Crystal  Symmetry  Case  Functional  Remark  Result
Hf4Fe4Ir2Rh2Al3In  Fmm2, No. 42  -  DFT-PBEsol  -  formation energy from the elements -0.6 eV per atom
Ni3CuAl2  P4/mmm, No. 123  -  r2SCAN+rVV10  doubtful: it includes the strain energy of another functional's geometry  formation energy from the elements -0.5 eV per atom
AgAuTe  C2/m, No. 12  -  DFT-PBEsol  -  elastic-constant Debye temperature TD 135.1 K
Nb2MoAl9  C2/m, No. 12  Mo_Al× defect (site 3 of 5), relative to the pure elements, supercell of 36 atoms  DFT-PBEsol  -  defect formation energy 1.8 eV